Calculated properties

According to r2SCAN, LaMnOTe2 (C2/m, no. 12) (at 300 K) has a phonon frequency at 50% of cumulative κ_lat (grain size 100 nm) of 55 cm-1 and a phonon frequency at 90% of cumulative κ_lat (grain size 100 nm) of 96 cm-1.
At the r2SCAN level, V4Co5Sb5 (I-4, no. 82) (at 600 K) shows a phonon frequency at 50% of cumulative κ_lat (grain size 100 nm) of 68 cm-1 and a phonon frequency at 90% of cumulative κ_lat (grain size 100 nm) of 142 cm-1.
At the r2SCAN level, olivine-type magnesium thioaluminate (at 600 K) shows a phonon frequency at 50% of cumulative κ_lat (grain size 100 nm) of 84 cm-1 and a phonon frequency at 90% of cumulative κ_lat (grain size 100 nm) of 226 cm-1.
According to r2SCAN, strontium sulfite (SrSO3) (P2_1/m, no. 11) (at 300 K) has a phonon frequency at 50% of cumulative κ_lat (grain size 100 nm) of 82 cm-1 and a phonon frequency at 90% of cumulative κ_lat (grain size 100 nm) of 194 cm-1.
According to r²SCAN+U, Sr3Cr(BO3)3 (R-3) (at 300 K) has a phonon frequency at 50% of cumulative κ_lat (grain size 100 nm) of 65 cm-1 and a phonon frequency at 90% of cumulative κ_lat (grain size 100 nm) of 194 cm-1.
At the r²SCAN+U level, BaMn(BO3)2 (R-3, no. 148) (at 600 K) shows a phonon frequency at 50% of cumulative κ_lat (grain size 100 nm) of 87 cm-1 and a phonon frequency at 90% of cumulative κ_lat (grain size 100 nm) of 374 cm-1.
According to r2SCAN, Bi2CdGeO6 (Pbcn, no. 60) (at 300 K) has a phonon frequency at 50% of cumulative κ_lat (grain size 100 nm) of 56 cm-1 and a phonon frequency at 90% of cumulative κ_lat (grain size 100 nm) of 456 cm-1.
According to r²SCAN+rVV10, Ca2MgSb2 (Cmc2_1, no. 36) (at 300 K) has a phonon frequency at 50% of cumulative κ_lat (grain size 100 nm) of 46 cm-1 and a phonon frequency at 90% of cumulative κ_lat (grain size 100 nm) of 107 cm-1.
At the r2SCAN level, BaCu2O3 (Cmmm) (at 300 K) shows a phonon frequency at 50% of cumulative κ_lat (grain size 100 nm) of 93 cm-1 and a phonon frequency at 90% of cumulative κ_lat (grain size 100 nm) of 259 cm-1.
At the r2SCAN level, GaCrS3 (Pnma, no. 62) (at 600 K) shows a phonon frequency at 50% of cumulative κ_lat (grain size 100 nm) of 79 cm-1 and a phonon frequency at 90% of cumulative κ_lat (grain size 100 nm) of 157 cm-1.
At the r2SCAN level, Ba2Mg(BO3)2 (R-3m) (at 300 K) shows a phonon frequency at 50% of cumulative κ_lat (grain size 100 nm) of 84 cm-1 and a phonon frequency at 90% of cumulative κ_lat (grain size 100 nm) of 272 cm-1.
According to r2SCAN, Li2Cu3(SeO3)2(SeO4)2 (C2/c) (at 300 K) has a phonon frequency at 50% of cumulative κ_lat (grain size 100 nm) of 44 cm-1 and a phonon frequency at 90% of cumulative κ_lat (grain size 100 nm) of 150 cm-1.
According to r2SCAN, yttrium niobate (YNbO4) (P2/c, no. 13) (at 600 K) has a phonon frequency at 50% of cumulative κ_lat (grain size 100 nm) of 104 cm-1 and a phonon frequency at 90% of cumulative κ_lat (grain size 100 nm) of 420 cm-1.
At the r2SCAN level, Mg2Sc3CrS8 (R-3m, no. 166) (at 600 K) shows a phonon frequency at 50% of cumulative κ_lat (grain size 100 nm) of 71 cm-1 and a phonon frequency at 90% of cumulative κ_lat (grain size 100 nm) of 195 cm-1.
At the r2SCAN level, NaHoGeO4 (Pnma, no. 62) (at 300 K) shows a phonon frequency at 50% of cumulative κ_lat (grain size 100 nm) of 68 cm-1 and a phonon frequency at 90% of cumulative κ_lat (grain size 100 nm) of 179 cm-1.
According to r²SCAN+rVV10, Ba2HOBr (P3m1, no. 156) (at 300 K) has a phonon frequency at 50% of cumulative κ_lat (grain size 100 nm) of 56 cm-1 and a phonon frequency at 90% of cumulative κ_lat (grain size 100 nm) of 100 cm-1.
According to r2SCAN, YAsP4 (P2_1/m, no. 11) (at 300 K) has a phonon frequency at 50% of cumulative κ_lat (grain size 100 nm) of 77 cm-1 and a phonon frequency at 90% of cumulative κ_lat (grain size 100 nm) of 146 cm-1.
According to r²SCAN+rVV10, Nd3AgSiSe7 (P63) (at 600 K) has a phonon frequency at 50% of cumulative κ_lat (grain size 100 nm) of 42 cm-1 and a phonon frequency at 90% of cumulative κ_lat (grain size 100 nm) of 89 cm-1.
According to r2SCAN, TiRuRhAl (F-43m, no. 216) (at 600 K) has a phonon frequency at 50% of cumulative κ_lat (grain size 100 nm) of 146 cm-1 and a phonon frequency at 90% of cumulative κ_lat (grain size 100 nm) of 264 cm-1.
At the r²SCAN+rVV10 level, SrCa2As2 (P-3m1, no. 164) (at 600 K) shows a phonon frequency at 50% of cumulative κ_lat (grain size 100 nm) of 65 cm-1 and a phonon frequency at 90% of cumulative κ_lat (grain size 100 nm) of 123 cm-1.
At the r²SCAN+U level, beta-cobalt sulfate (at 300 K) shows a phonon frequency at 50% of cumulative κ_lat (grain size 100 nm) of 82 cm-1 and a phonon frequency at 90% of cumulative κ_lat (grain size 100 nm) of 222 cm-1.
At the r²SCAN+rVV10 level, KSnAs (P6_3mc, no. 186) (at 600 K) shows a phonon frequency at 50% of cumulative κ_lat (grain size 100 nm) of 49 cm-1 and a phonon frequency at 90% of cumulative κ_lat (grain size 100 nm) of 87 cm-1.
According to r2SCAN, Li2ZnGeS4 (Pc) (at 600 K) has a phonon frequency at 50% of cumulative κ_lat (grain size 100 nm) of 53 cm-1 and a phonon frequency at 90% of cumulative κ_lat (grain size 100 nm) of 107 cm-1.
According to r2SCAN, Tl2Ti(IO3)6 (R-3, no. 148) (at 300 K) has a phonon frequency at 50% of cumulative κ_lat (grain size 100 nm) of 32 cm-1 and a phonon frequency at 90% of cumulative κ_lat (grain size 100 nm) of 312 cm-1.
According to r2SCAN, SrCd2P2 (P-3m1, no. 164) (at 300 K) has a phonon frequency at 50% of cumulative κ_lat (grain size 100 nm) of 62 cm-1 and a phonon frequency at 90% of cumulative κ_lat (grain size 100 nm) of 122 cm-1.
According to r²SCAN+rVV10, Ag2As2Se5 (C2/m, no. 12) (at 300 K) has a phonon frequency at 50% of cumulative κ_lat (grain size 100 nm) of 41 cm-1 and a phonon frequency at 90% of cumulative κ_lat (grain size 100 nm) of 156 cm-1.
According to r2SCAN, Cu2Si2AsP3 (C2) (at 600 K) has a phonon frequency at 50% of cumulative κ_lat (grain size 100 nm) of 64 cm-1 and a phonon frequency at 90% of cumulative κ_lat (grain size 100 nm) of 143 cm-1.
At the r2SCAN level, hexagonal samarium phosphate (at 600 K) shows a phonon frequency at 50% of cumulative κ_lat (grain size 100 nm) of 60 cm-1 and a phonon frequency at 90% of cumulative κ_lat (grain size 100 nm) of 470 cm-1.
At the r2SCAN level, MnV2Se4 (C2/m, no. 12) (at 600 K) shows a phonon frequency at 50% of cumulative κ_lat (grain size 100 nm) of 72 cm-1 and a phonon frequency at 90% of cumulative κ_lat (grain size 100 nm) of 135 cm-1.
At the r2SCAN level, ScNbNi2Sn2 (R3m, no. 160) (at 600 K) shows a phonon frequency at 50% of cumulative κ_lat (grain size 100 nm) of 85 cm-1 and a phonon frequency at 90% of cumulative κ_lat (grain size 100 nm) of 144 cm-1.
According to r2SCAN, CsCdP3O9 (Pnma, no. 62) (at 300 K) has a phonon frequency at 50% of cumulative κ_lat (grain size 100 nm) of 38 cm-1 and a phonon frequency at 90% of cumulative κ_lat (grain size 100 nm) of 335 cm-1.
According to r2SCAN, YAlWO6 (P-31c, no. 163) (at 300 K) has a phonon frequency at 50% of cumulative κ_lat (grain size 100 nm) of 81 cm-1 and a phonon frequency at 90% of cumulative κ_lat (grain size 100 nm) of 224 cm-1.